Simulation summary

1. C11H15BF2 (P-1, triclinic): HSE calculated band gap Eg 4.20 eV
2. nickel platinum silicide Ni2PtSi (I4/mcm, tetragonal): HSE calculated band gap Eg 0.00 eV
3. barium iron neptunium oxide Ba3Fe2NpO9 (P-3m1, trigonal): HSE calculated band gap Eg 3.72 eV
4. radium lanthanum niobium oxide Ra2LaNbO6 (C2/m, monoclinic): HSE calculated band gap Eg 4.47 eV
5. CaYNi2In4 (Amm2): r²SCAN calculated band gap Eg 0.00 eV
6. At1 Cs1 O6 Pt1 (P312, trigonal): HSE calculated band gap Eg 2.12 eV
7. BaYSn3 intermetallic (Cmcm, orthorhombic): r²SCAN calculated band gap Eg 0.00 eV
8. silver telluride Ag5Te3 (I4/mcm, tetragonal): HSE calculated band gap Eg 0.00 eV
9. Hf3Fe2Ir (P4/mmm): r²SCAN calculated band gap Eg 0.00 eV
10. rubidium calcium mercury selenide Rb2CaHg2Se4 (C2/m, monoclinic): HSE calculated band gap Eg 1.76 eV
11. barium lutetium uranium oxide Ba2LuUO6 (Fm-3m, cubic): r²SCAN+U calculated band gap Eg 2.89 eV
12. rubidium magnesium bromide Rb2Mg3Br8 (C2/m, monoclinic): HSE calculated band gap Eg 5.13 eV
13. manganese rhodium arsenide MnRhAs (Pnma, orthorhombic): r²SCAN calculated band gap Eg 0.00 eV
14. lithium gallium molybdenum fluoride Li2GaMoF8 (Cmmm, orthorhombic): HSE calculated band gap Eg 3.72 eV
15. lanthanum rhodium oxide La5Rh2O12 (C2/m, monoclinic): HSE calculated band gap Eg 0.67 eV
16. rubidium thallium mercury chloride Rb3Tl3HgCl8 (R-3m, rhombohedral): HSE calculated band gap Eg 3.80 eV
17. Ca13 Nb3 O36 Si8 (P1, triclinic): HSE calculated band gap Eg 2.05 eV
18. magnesium hafnium sulfide MgHf4S8 (C2/m, monoclinic): HSE calculated band gap Eg 0.00 eV
19. yttrium indium oxide Y3In5O12 (Ia-3d, cubic): HSE calculated band gap Eg 3.46 eV
20. YNiAuIn intermetallic (F-43m, cubic): r²SCAN calculated band gap Eg 0.00 eV
21. TbNiSn intermetallic (Pnma, orthorhombic): r²SCAN (remark: 4f levels left out) calculated band gap Eg 0.00 eV
22. cesium erbium plutonium sulfide Cs3Er2PuS6 (C2/m, monoclinic): HSE (remark: 4f levels left out) calculated band gap Eg 2.26 eV
23. AgMnO3 (P4/mbm): r²SCAN+U calculated band gap Eg 0.00 eV
24. Nb6FePt intermetallic (Pm-3, cubic): r²SCAN calculated band gap Eg 0.00 eV
25. copper manganese oxide Cu7Mn11O24 (C2/m, monoclinic): HSE calculated band gap Eg 0.38 eV
26. Rh2GeSi (P21/m): r²SCAN calculated band gap Eg 0.00 eV
27. Sr(NO3)2 (Fdd2): HSE calculated band gap Eg 5.41 eV
28. Sc4PtCu3 (P4/mmm): r²SCAN calculated band gap Eg 0.00 eV
29. Cr2 S2 Sb1 (P21/m, monoclinic): HSE calculated band gap Eg 0.00 eV
30. yttrium manganese selenide YMn2Se4 (Cmcm, orthorhombic): HSE calculated band gap Eg 0.00 eV
31. Cu3 Ge1 Te4 (I-42m, tetragonal): r²SCAN+rVV10 calculated band gap Eg 0.00 eV
32. Cs2HgH2Br6 (C2/m): HSE calculated band gap Eg 2.63 eV